DFT results

crystal & case & method & remark & result \\
\hline
aqueous Si–O cleavage of Si(OH)F₂-OH by the H₃PO₄/H₃O⁺ pair & associative mechanism, 3 additional explicit waters, preformed etchant complex at 1 mol/L & r²SCAN-D4/SMD//B3LYP-D4 & this method missed its lab check & ΔG‡(25 °C, largest rise from reactants or any earlier minimum) 44.2 kJ/mol; per-bond log10 TST rate (rate in s⁻¹) for 1 M preassociated etchant at T = 25 °C 5.0 \\
the aqueous cleavage of the Si-N bond of Si(NHSiH3)(NH2)2-NH2 (a cluster model of silicon nitride) by HF with H3PO4 & 3 further explicit waters, etchant at 1 mol/L, its parts already together, an alternative to the lowest path found, associative path & LC-ωPBE-D3(BJ)/SMD//B3LYP-D4 & this method missed its lab check; ωB97M-V's Si-N barriers are far below those from measured etch rates & ΔG‡(25 °C, largest rise from reactants or any earlier minimum) 72.3 kJ/mol \\
Si-O bond breaking by HF₂⁻(aq) in SiO₂ modeled as a Si(OH)₂F-OSi(OH)₃ cluster & 1 further explicit water, etchant at 1 mol/L, associative path & LC-ωPBE-D3(BJ)/SMD//B3LYP-D4 & this method missed its lab check; with so few waters the barrier may be far off & ΔG‡(25 °C, largest rise from reactants or any earlier minimum) 40.7 kJ/mol; log10 of the per-bond transition state theory rate in s⁻¹ at 25 °C in 1 M etchant 5.7 \\
In-O bond scission in In(OH)₂(H₂O)-OSi(OH)₃ (In silicate cluster model) by aqueous HF in the presence of H₃O⁺ & pathway with the new ligand coordinating to the metal first, 3 additional explicit waters, preformed etchant complex at 1 mol/L & LC-ωPBE-D3(BJ)/SMD//B3LYP-D4 & this method missed its lab check; the metal has fewer neighbors than in many solids, so may react far more easily than its film; the metal may hold too few waters; ωB97M-V's barriers on metals are below measured ones; forms with a further bridge, which can be much lower, were left out & ΔG‡(25 °C, largest rise from reactants or any earlier minimum) 44.6 kJ/mol; per-bond log10 TST rate (rate in s⁻¹) for 1 M preassociated etchant at T = 25 °C 5.0 \\